First-principles data

* 3C-SiC (F-43m), Cu on C's site: DD-RSH-CAM distance between Cu and its nearest neighbor Si in the 0 charge state 2.11 Å, distance of the Cu atom from the lattice site, charge 0 0.25 Å